First-principles data

1. NbTaSi (#156): PBE DOS within ~0.2 eV of EF 0.482 states/eV per atom, mean Fermi speed 5.345 10⁵ m/s